| formula | space group | case | functional | remark | result |
|---|---|---|---|---|---|
| adsorbed Al monomer at a type-B step (triangular microfacet) on Au(111) | - | - | RPBE | the same calculation in r2SCAN+rVV10 missed its lab check on barriers; the adatom is metastable, as it's lower once it enters or rearranges the surface | terrace hopping barrier, upper terrace 0.014 eV; barrier to adatom hopping along the ascending step edge, on the lower terrace side 0.061 eV; Ea for step descent by exchange (initial state at the upper step edge) 0.002 eV; Ehrlich–Schwoebel barrier for exchange (step-descent saddle energy minus terrace saddle energy) -0.033 eV |
| elementary step cyclo[C(CH2CH3)CH2CH2CH2CH2]* → cyclo[C(CH2CH3)CH2CH2CH2CH]* + H* on the Co/Si-terminated CoSi2(110) surface | - | - | harmonic transition-state theory on RPBE//rev-vdW-DF2 | - | log10 of the forward rate coefficient in s⁻¹ at 200 °C 8.6; log10 of the forward rate coefficient in s⁻¹ at 300 °C 9.4; log10 of the forward rate coefficient in s⁻¹ at 400 °C 10.0; common logarithm of the rate constant of the back reaction in s⁻¹ per site, at 300 °C and unit coverages 8.5 |
| gallium on the silicon site near the interface of SiO2 on polar-face Al0.25Ga0.75N | - | interface 2, Al0.25Ga0.75N (000-1) (N face)/amorphous SiO2, d = 2.0 Å into the SiO2, site bonded to 1 N + 3 O atoms | HSE06 | one site in one model; one charge is only metastable; not converged with the cell's size; a broken-symmetry spin state; this method missed its lab check | +1/0 trap level above the Al0.25Ga0.75N valence band edge -0.02 eV; CTL (+1/0) depth below the Al0.25Ga0.75N CBM 3.74 eV; (+1/0) charge transition level above the a-SiO2 VBM 0.83 eV; conduction band minimum of amorphous SiO2 minus the (+1/0) charge transition level 6.64 eV |
| Mo | Im-3m | Ti-P pair (Ti on Mo's site and P on Mo's site), 108-site supercell, 4.46 Å apart, on lattice sites 4.46 Å apart, sharing 2 host neighbours | RPBE on rescaled r2SCAN geometries | the same calculation in r2SCAN missed its lab check on indium's pairs in Cu and Ag | pair binding energy (positive when binding is favorable) -0.021 eV |
| boundary diffusion of C along the commensurate (coincidence) Ir(111)/3C-SiC(111) interface, Si termination | - | lattices matched 4:3 by surface cells, in-plane rotation 30°, SiC lattice strained to fit by 1.9% and 1.9% | RPBE | the same calculation in r2SCAN missed its lab check; an idealized interface | E_seg relative to the most stable bulk Ir site (negative = bound) -0.76 eV |
| quartz-type GeO2 | - | Mg on the Ge site, charge +1, spin 3/2, about C2 symmetry, nucleus: Mg with 4 O at 1.90 to 1.97 Å, part of the defect, 1.97 Å from the atom with the most spin | PBEsol on HSE06 geometries | a lower, rearranged state exists; the ground state is unsure | ²⁵Mg quadrupolar coupling constant CQ 6.24 MHz; spin-up minus spin-down electron count in the atom's Voronoi cell -0.009 electrons |
| alpha-Ga2O3 | R-3c | Zn on the Ga site, q = +1, 2 unpaired spins | PBEsol | sensitive to a small gap between the defect's levels | Zn–O bond-stretching stiffness for each of the 3 O atoms closest to Zn 5.0 eV/Å²; k_stretch(Zn–O) for the 4th–6th nearest O 1.6 eV/Å² |
| the gas-phase dissociation GeCl2(NMe3) → GeCl(NMe3) + Cl | - | - | CCSD(T)//ωB97X-D3(BJ) | not checked against measurements | BDE at 0 K 4.15 eV |